{"compound": "GeScSbTe4", "system": "sheet", "method": "hybrid DFT (HSE06)", "remark": "doubtful", "electron affinity [eV]": 5.02}